Calculated properties

Within DFT-r2SCAN, In4NAs3 (Amm2) is found to have a density of 5.837 g/cm³, a mean distance to the nearest neighbour of 2.412 Å, a lattice constant a of 4.107 Å, a lattice constant b of 8.281 Å, a lattice constant c of 11.68 Å and a mean distance from the In site to its first shell of neighbours of 2.430 Å. Within PBEsol+D3(BJ), Li2AgPS4 (I-42m) is found to have an energy of formation of -0.77 eV/atom. HfZrGeP (R3m) was studied in DFT-HSE06 (remark: doubtful: it includes the strain energy of another functional's geometry), where its energy of formation equals -1.02 eV/atom. Within TM, the Zr-Cu-Ga compound Zr6CuGa (Pm-3) is found to have a volume of 20.0 Å³/atom. cadmium selenide (P3_121) was studied in PET-MAD-S 1.6 (machine-learned potential) (remark: without LO-TO splitting), where its top optical phonon equals 197 cm-1. Within DFT-r2SCAN, Si4C3Ge (P-43m) (+3% biaxial strain in the (001) plane, other dimensions held) is found to have a mean distance to the nearest neighbour of 2.033 Å, a shortest distance from Ge to its first shell of neighbours of 2.230 Å and a longest distance from Ge to its first shell of neighbours of 2.230 Å. Within DFT-PBEsol, Mo3TiC4 (Cmmm) (on the lattice of Nb3TiC4) is found to have a computed band gap of 0.00 eV. Within r²SCAN+D3(BJ)-ATM, BaScLiSSe2 (Cmcm) (+2% biaxial strain parallel to (100)) is found to have a computed band gap of 1.64 eV. Within TPSS, RbAsS2 (Cc) (remark: doubtful: it includes the strain energy of another functional's geometry) is found to have an energy of formation of -0.66 eV/atom. Within r²SCAN+D3(BJ), NbWS3Te (P3m1) is found to have an energy of formation of -0.89 eV/atom. ScTaC2 (scandium tantalum carbide) (R3m) was studied in DFT-PBEsol, where its lowest optical phonon at the zone centre (negative if imaginary) equals 117.7 cm⁻¹. CsSnFBr2 (P2_1/m) was studied in DFT (LDA), where its computed smallest direct gap equals 2.597 eV.